First-principles data

Calculations on a N–H defect pair (N_O–H_i) in ferroelectric orthorhombic hafnium(IV) oxide (charge +1, spin 1/2, on the O site with 3 Hf at a mean 2.10 Å, about C1 symmetry, nucleus: Hf with 6 O at 2.02 to 2.21 Å and 1 N at 2.49 Å, 2.49 Å from the atom with the most spin) with r2SCAN on HSE06 geometries (remark: this charge is never the stable one; the electron may be partly the host's own) yield a ∫(ρ↑ − ρ↓) dV over the atom's Voronoi cell of 0.021 electrons.